Simulation summary

rev-vdW-DF2 predicts that the band of the Si-O stretch of OH bonded to Si (mixed with the symmetric Si-O stretch of OH bonded to Si; motion of the slab's own bonds; the 3rd highest in wavenumber of 3 such; one mode per cell) at the reacting site after the step O-H* + SiMe3Cl → O-SiMe3* + HCl on amorphous SiO2 with 4.1 OH/nm² (A_cell = 1.5 nm²) (remark: such values missed their lab check in r2SCAN+rVV10; one small patch, and a learned potential made the glass; the product may have lower forms) has a harmonic wavenumber of 922 cm-1.

r²SCAN gives the complex formed by a native O interstitial and the H interstitial (O_i–H_i) in hexagonal lanthanum oxide in P-3m1, trigonal (charge -1, at a 6-fold site of O, C2h symmetry, local vibrational mode: the 5th highest of 5, mostly of atoms other than the defect's H and O) (remark: its lab check passed, but had no case like this; the structure may be metastable in r2SCAN; may lie within the host's longitudinal optical band) a harmonic wavenumber of 566 cm-1 and a harmonic wavenumber (¹⁸O in place of ¹⁶O at the defect's O) of 565 cm-1.

HSE06 at r2SCAN's lattice predicts that the complex formed by a vacancy on the O sublattice and a C substitutional on O (VO–CO) in hafnium oxide in Pca2_1, orthorhombic (charge -4, at a 3-fold site of O, C1 symmetry, local vibrational mode: the only one, mainly a stretch of Hf-C) (remark: its lab check passed, but had no case like this) has a harmonic wavenumber of 847 cm-1.

PBEsol gives the band of the antisymmetric Hf-N stretch of N bonded to two C and Hf (mixed with the rock of CH3 bonded to N; one mode per cell) at the reacting site after the step N-H* + Hf(NMe2)4 → N-Hf(NMe2)3* + HNMe2 on β-Si3N4(0001) with 6.0 NH2 and 6.0 NH per nm² (1.5 nm² cell) (remark: such values missed their lab check in r2SCAN+rVV10; the product may have lower forms; less sure, as it couples to atoms that were held) a harmonic wavenumber of 504 cm-1.

r2SCAN+rVV10 predicts that the band of the Al-O stretch of OH bonded to two Al (5 modes per cell) at the reacting site before the step O-H* + O-HfCl3* → (O)2HfCl2* + HCl (earlier: HfCl4 binds at O-H and loses Cl as HCl) on hydroxylated alpha-Al2O3 (0001) carrying 15.3 × 10¹⁴ bridging OH/cm² (A_cell = 1.4 nm²) (remark: such values missed their lab check in r2SCAN+rVV10; less sure, as it couples to atoms that were held) has a harmonic wavenumber (intensity-weighted mean) of 697 cm-1 and a harmonic wavenumber with D in place of H of 683 cm-1.

r2SCAN+rVV10 predicts that the band of the skeletal bend at C bonded to three C and Ru (mixed with the skeletal bend at Ru bonded to five C and two Si; the lower in wavenumber of 2 such; one mode per cell) at the reacting site after the step Si-H* + Ru(EtCp)(dmpd) → Si-Ru(EtCp)* + Hdmpd (dmpd = 2,4-dimethylpentadienyl) on Si(100)-(2×1):H with one H bonded to each Si of every dimer (A_cell = 1.2 nm²) (remark: the product may have lower forms) has a harmonic wavenumber of 441 cm-1 and a harmonic wavenumber with D in place of H of 401 cm-1.